Calculated properties

Formula, Case, Method, Remark, Result
H₂O* + I* → HI* + OH* step on the (0001) surface of Ru, -, rev-vdW-DF2, -, "d_TS(O-H), breaking bond 2.15 angstrom; transition-state H–I distance for the bond being formed 1.71 angstrom; imaginary frequency of the transition state (magnitude, rigid slab) 71 cm^-1; Q_ads^TS (Bader, net) -0.35 e; change in forward activation energy on including zero-point energy -0.16 eV"
"dehydrogenation of CH₃OH* to CH₃O* by adsorbed N,N'-dimethylacetamidinate to form the adsorbed amidine on Ir(111)", "HMe-amd: N,N'-dimethylacetamidine, Me-amd: N,N'-dimethylacetamidinate", rev-vdW-DF2, -, "d_TS(O-H), breaking bond 1.30 angstrom; transition-state N–H distance for the bond being formed 1.20 angstrom; imaginary frequency of the transition state (magnitude, rigid slab) 365 cm^-1; Q_ads^TS (Bader, net) -0.23 e; change in forward activation energy on including zero-point energy -0.10 eV"
the reaction CH2OH* → HCHO* + H* on Al/Sc-terminated Al3Sc(111), -, rev-vdW-DF2, -, "d_TS(O-H), breaking bond 1.37 angstrom; imaginary frequency of the transition state (magnitude, rigid slab) 1289 cm^-1; Q_ads^TS (Bader, net) -1.35 e; change in forward activation energy on including zero-point energy -0.18 eV"
H₂O* + Cl* → HCl* + OH* on Al-terminated θ-CuAl₂(001), -, rev-vdW-DF2, -, "d_TS(O-H), breaking bond 1.31 angstrom; transition-state H–Cl distance for the bond being formed 1.49 angstrom; imaginary frequency of the transition state (magnitude, rigid slab) 216 cm^-1; Q_ads^TS (Bader, net) -1.03 e; change in forward activation energy on including zero-point energy -0.12 eV"
"CoSi₂(111) surface reaction H₂O* → OH* + H* (Si-terminated slab, 16.1 at./nm² of preadsorbed Si)", slab area 1.12 × 10⁻¹⁴ cm² per cell, rev-vdW-DF2, -, "d_TS(O-H), breaking bond 1.27 angstrom; imaginary frequency of the transition state (magnitude, rigid slab) 1224 cm^-1; Q_ads^TS (Bader, net) -0.41 e; change in forward activation energy on including zero-point energy -0.11 eV"
Langmuir-Hinshelwood step hfac* + HCOOH* → Hhfac* + HCOO* on Rh(111), "Hhfac: hexafluoroacetylacetone (enol), hfac: hexafluoroacetylacetonate", rev-vdW-DF2, -, "d_TS(O-H), breaking bond 1.27 angstrom; transition-state O–H distance for the bond being formed 1.16 angstrom; imaginary frequency of the transition state (magnitude, rigid slab) 464 cm^-1; Q_ads^TS (Bader, net) -1.23 e; change in forward activation energy on including zero-point energy -0.08 eV"
reaction H2O* + O* → 2 OH* on Mo(110) precovered with 10.7 O per nm², slab area 1.12 × 10⁻¹⁴ cm² per cell, rev-vdW-DF2, the layer has a lower arrangement that the search missed, "d_TS(O-H), breaking bond 1.25 angstrom; transition-state H–O distance for the bond being formed 1.21 angstrom; imaginary frequency of the transition state (magnitude, rigid slab) 1146 cm^-1; Q_ads^TS (Bader, net) -1.04 e; change in forward activation energy on including zero-point energy -0.11 eV"
the reaction OH* → H* + O* on Si-terminated MnP-type RhSi(011) (axes b < a < c), -, rev-vdW-DF2, -, "d_TS(O-H), breaking bond 1.62 angstrom; imaginary frequency of the transition state (magnitude, rigid slab) 694 cm^-1; Q_ads^TS (Bader, net) -1.18 e; change in forward activation energy on including zero-point energy -0.16 eV"